First-principles data

reduced-density amorphous InGaZnO4 (ρ = 5.53 g cm⁻³), In atom (with a share of the trapped electrons; neighbours O at 2.10, 2.17, 2.23 and 2.36 Å; nearest metal In at 2.80 Å; 4.63 Å from the defect) at interstitial H (charge -1; as a hydroxyl; nearest metals Ga at 2.4 Å, In at 2.6 Å, In at 2.8 Å, Ga at 2.8 Å and In at 2.8 Å) by LAK on r2SCAN geometries (remark: such values missed their lab check, which had only other elements; a learned potential made the glass; the structure isn't a minimum in HSE06; metals trap two of the electrons, and in HSE06 such forms are almost never as stable as charge +1; includes a lasting rearrangement of the glass; the sign means little, as η is near 1) -> nuclear quadrupole interaction constant C_Q(¹¹⁵In) -246 MHz, quadrupolar asymmetry parameter ηQ 0.90
a-In-Zn-O (cation ratio In:Zn = 2:1), In atom (with a share of the trapped electrons; neighbours O at 2.08, 2.13 and 2.13 Å; nearest metal In at 2.71 Å; 3.49 Å from the defect) at interstitial H (charge -1; as a hydroxyl; nearest metals Zn at 2.2 Å, In at 2.6 Å, Zn at 2.9 Å, In at 3.1 Å and In at 3.1 Å) by HSE06 on r2SCAN geometries (remark: such values missed their lab check, which had only other elements; a learned potential made the glass; the structure isn't a minimum in HSE06; it may ionize in a larger cell; metals trap two of the electrons, and in HSE06 such forms are almost never as stable as charge +1; includes a lasting rearrangement of the glass) -> nuclear quadrupole interaction constant C_Q(¹¹⁵In) 136 MHz, quadrupolar asymmetry parameter ηQ 0.78